DFT results

AcAgOS (P4/nmm) was studied in r²SCAN, where its net magnetic moment μ equals 0.0 μB/atom.
Within r2SCAN+rVV10, HgNb2Te4 (mercury niobium telluride) (P3m1) (remark: the magnetic order is undecided) is found to have a net magnetic moment μ of 0.0 μB/atom.
intermetallic ScTi2Cu4 (I4/mmm) was studied in r²SCAN, where its net magnetic moment μ equals 0.0 μB/atom.
Within r²SCAN, BaLaPb (I4/mmm) is found to have a net magnetic moment μ of 0.0 μB/atom.
Within HSEsol, InAsO3 (Pnma) is found to have a net magnetic moment μ of 0.0 μB/atom.
half-Heusler NbCoSb was studied in PBEsol, where its net magnetic moment μ equals 0.0 μB/atom.
NaIrGe2As (I4mm) was studied in r²SCAN, where its net magnetic moment μ equals 0.0 μB/atom.
Within r²SCAN, CeZrPd4Si4 (cerium zirconium palladium silicide) (P4/mmm) is found to have a net magnetic moment μ of 0.0 μB/atom.
Within r2SCAN+rVV10, NaErTi2O6 (sodium erbium titanium oxide) (Pmn21) (remark: 4f moments left out) is found to have a net magnetic moment μ of 0.0 μB/atom.
Within HSEsol, hexagonal perovskite Ba5Nb4O15 is found to have a net magnetic moment μ of 0.0 μB/atom.
ZrTa2N4 (zirconium tantalum nitride) (C2/m) was studied in r²SCAN, where its net magnetic moment μ equals 0.0 μB/atom.
Within r2SCAN+rVV10, VSe5 (vanadium selenide) (Cmcm) is found to have a net magnetic moment μ of 0.0 μB/atom.
Within r²SCAN, TaV4Tc3 (Im-3m) is found to have a net magnetic moment μ of 0.0 μB/atom.
Ca4TiN4 (P-1) was studied in HSE06, where its net magnetic moment μ equals 0.0 μB/atom.
2H-GaAs was studied in r2SCAN+rVV10, where its net magnetic moment μ equals 0.0 μB/atom.
Within PBE0, HfSnO4 (Cmmm) is found to have a net magnetic moment μ of 0.0 μB/atom.
Within r2SCAN+rVV10, MgAlCrS4 (magnesium aluminum chromium sulfide) (Imma) is found to have a net magnetic moment μ of 0.0 μB/atom.
intermetallic Ca2Au3Ga2 (Cmcm) was studied in PBEsol, where its net magnetic moment μ equals 0.0 μB/atom.
Within r²SCAN, WPt2 (Immm) is found to have a net magnetic moment μ of 0.0 μB/atom.
Within r²SCAN, YMg2Cr3S8 (R-3m) is found to have a net magnetic moment μ of 0.0 μB/atom.
intermetallic YAg2In (Fm-3m) was studied in r²SCAN, where its net magnetic moment μ equals 0.0 μB/atom.
Ca2BiO4 (calcium bismuth oxide) (Pbam) was studied in r²SCAN, where its net magnetic moment μ equals 0.0 μB/atom.
TaCoSi (tantalum cobalt silicide) (Pnma) was studied in r2SCAN+rVV10, where its net magnetic moment μ equals 0.0 μB/atom.
intermetallic Sr2Pd2Ag15 (R-3m) was studied in r²SCAN, where its net magnetic moment μ equals 0.0 μB/atom.
Within r²SCAN, ZrVC2 (R-3m) is found to have a net magnetic moment μ of 0.0 μB/atom.
Within r2SCANh, Ca4Bi2O9 (calcium bismuth oxide) (P-3c1) is found to have a net magnetic moment μ of 0.0 μB/atom.
Within r²SCAN, Hf2Zr2C3O (R-3m) is found to have a net magnetic moment μ of 0.0 μB/atom.
Within r²SCAN, nickeline (NiAs) (P63/mmc) is found to have a net magnetic moment μ of 0.0 μB/atom.
Tl3AsS3 (R3m) was studied in r2SCAN+rVV10, where its net magnetic moment μ equals 0.0 μB/atom.
LiTlSnO4 (lithium thallium tin oxide) (Pmc21) was studied in HSE06, where its net magnetic moment μ equals 0.0 μB/atom.
intermetallic LaZrIr (P4/nmm) was studied in PBEsol, where its net magnetic moment μ equals 0.0 μB/atom.
MnNi2 (I41/amd) was studied in r²SCAN (remark: the magnetic order is undecided), where its net magnetic moment μ equals 1.6 μB/atom.